Calculated properties

## Ge4Mn3Ti5 (space group C2/m)
PBEsol results
density of states within about 0.4 eV of the Fermi energy: 0.771 states/eV per atom
spin polarization near the Fermi level: 24.04 %
isotropic shear modulus μ (Hill approximation): 68.38 GPa
Hill-averaged Young's modulus: 178.2 GPa
maximum zone-centre phonon frequency ω_max of the modelled cell: 335.4 cm⁻¹
largest atomic spin magnetic moment: 2.082 μ_B